DFT results

At the r²SCAN+rVV10 level, a surface Si atom (bonded to 3 Si, and to Al of the adsorbate; 1.0 Å below the adsorbate-free surface's top heavy atom; one of 2 alike) beside reacted AlMe3 (split into C2H6Al (on Si) and CH3 (on Si)) on adsorbate-free Si(111) (2×2) surface with adatoms and rest atoms (at a coverage of 0.65/nm²) (remark: the real surface's full reconstruction is left out; other products may be lower) shows a shortest bond length Si-Si of 2.36 Å, a longest bond length Si-Si of 2.43 Å and a bond length Si-Al (to the adsorbate) of 2.60 Å.